VTaO4 (vanadium tantalum oxide) (Cmmm, No. 65), (1 0 0) face, 9.9 Å film; LDA (remark: doubtful: it includes the strain energy of another functional's geometry); specific surface energy: 1.43 J/m²
intermetallic MgAl2(10-11) slab (P-3m1, No. 164), 5.1 Å film; BLYP (remark: doubtful: it includes the strain energy of another functional's geometry); specific surface energy: 0.37 J/m²
RuPdSi4 (ruthenium palladium silicide) (R-3m, No. 166), (11-20) face, 4.0 Å film; GGA-PBEsol; specific surface energy: 1.28 J/m²
Mo (Im-3m), (111) surface, 7.2 Å film; spline MEAM (force field); specific surface energy: 3.22 J/m²; vs measured: Mo (bcc, Im-3m): mean surface energy 2.2 J/m²
Li3AuS2 (lithium gold sulfide) (Ibam, No. 72), (0 1 0) face, 5.6 Å film; PET-OMAD-S (machine-learned potential); specific surface energy: 0.61 J/m²
B2 NiAl(1 1 0) slab, 14.3 Å film; GGA-PBEsol (remark: doubtful: it includes the strain energy of another functional's geometry); specific surface energy: 1.87 J/m²
Sr3P4 (strontium phosphide) (Fdd2, No. 43), (0 1 0) face, 8.6 Å film; r²SCAN; specific surface energy: 0.60 J/m²
Ni3Sn2 (Pnma), (001) surface, 12.3 Å film; PW91 (remark: doubtful: it includes the strain energy of another functional's geometry); specific surface energy: 1.31 J/m²